Calculated properties

Ga2O3(010) (β phase, bare surface), reaction Ga* + Hacnac(g) → Ga(acnac)* + H* (on O) (acnac = 4-iminopent-2-en-2-olate) at a top Ga atom (originally bonded to 3 O), 1.37 nm² surface cell by HSE06-D3(BJ)//r2SCAN+rVV10 (remark: not checked against measurements; the surface is metastable, as it has a lower form) -> reaction energy of the ligand's uptake -3.95 eV
Pt(111)/w-Al0.67Sc0.33N(0001)/Pt(111) capacitor in short circuit, 8 cation planes, zigzag-chain ordering, coherently strained fcc Pt, abrupt single-domain, Hf-substituted top interface (whole outermost cation layer), P away from the top interface by RPBE on r2SCAN+rVV10 geometries (remark: the same calculation in HSE06 missed its lab check) -> electron barrier (interface that the polarization points away from) 2.25 eV, electron barrier (interface that the polarization points toward) 1.71 eV, hole barrier (interface that the polarization points away from) 0.40 eV, hole barrier (interface that the polarization points toward) 0.95 eV
reconstructed bare β-Si3N4(0001), recoil ejection of Si from the surface, kick 50° from the outward normal at a random open azimuth to the Si atom, which has 3 Si-N bonds to the surface and lies 0.66 Å below the highest atom, 1.50 nm² cell at 0 K, one trajectory after a recoil of 22.33 eV, the departing fragment being the kicked atoms with any ligands that hung on them, less any that have broken away by r2SCAN molecular dynamics -> force pulling the departing fragment back (at 6.87 fs) -0.80 eV/Å, force pulling the departing fragment back (at 13.76 fs) -0.09 eV/Å, force pulling the departing fragment back (at 19.99 fs) 2.55 eV/Å, force pulling the departing fragment back (at 26.7 fs) 4.04 eV/Å, force pulling the departing fragment back (at 34.34 fs) 4.84 eV/Å, force pulling the departing fragment back (at 45.14 fs) 4.84 eV/Å
gas-phase ligand exchange Sc(Me-amd)Cp2 + BH3 → ScHCp2 + BH2N(C(CH3)(NCH3))(CH3), Me-amd: N,N'-dimethylacetamidinate by PW6B95-D3(BJ)//ωB97X-D3(BJ) (remark: not checked against measurements) -> transition-state enthalpy at 298 K (relative to the separated reactants, singlet path, step 2 of 2) 34.9 kJ/mol
Al2SbAs (P-4m2, tetragonal), Na interstitial defect (Na_i), ordered alloy by r2SCAN+rVV10 with HSE06 band edges (remark: a lower state may be missing) -> highest stable charge 1 e, lowest stable charge 0.00 e
amorphous In-Ga oxide (In:Ga = 3:1), O atom (bonded to 4 In; 2.91 Å from the defect) at interstitial H (charge -1; as H on metal; nearest metals In at 1.8 Å, In at 1.9 Å, Ga at 2.8 Å, In at 3.1 Å and In at 3.4 Å) by r2SCAN meta-GGA (remark: such values missed their lab check; a learned potential made the glass; usually not the lowest form at this charge) -> quadrupole coupling C_Q of ¹⁷O 2.51 MHz, field-gradient asymmetry η 0.36
aluminum nitride (AlN), Be–Ti complex (Be_Al–Ti_Al), charge -1, spin 1/2, about Cs symmetry, nucleus: Al with 4 N at 1.88 to 1.90 Å, 2.94 Å from the atom with the most spin, mean of 2 alike by HSE06 hybrid DFT -> net spin on the atom (in its Voronoi cell) 0.005 electrons, net s spin on the atom (in its PAW sphere) 0.001 electrons, net d spin on the atom (in its PAW sphere) 0.001 electrons
reaction Rh(CH2CHCHCH2)(Cp)* + H* → Rh(CH2CHCHCH2)* + CpH* on Rh(100) by optB88-vdW//rev-vdW-DF2 (remark: this method puts whole depositions too far uphill; an adsorbate's ring lies on the surface, and has nearly left its metal) -> reaction energy (each species adsorbed separately) -0.18 eV